Computed values

trigonal Cs3Nb2Cl15 in No. 150 / hybrid DFT (HSE06) / calculated bandgap: 2.43 eV
Ba2PbHfO6 in R-3 / DFT (r2SCAN) / calculated bandgap: 2.83 eV
triclinic ScPS4 in No. 2 / DD-r²SCANH / calculated bandgap: 3.24 eV
cubic CaZrH6 in No. 200 / DFT (r2SCAN) / calculated bandgap: 0.22 eV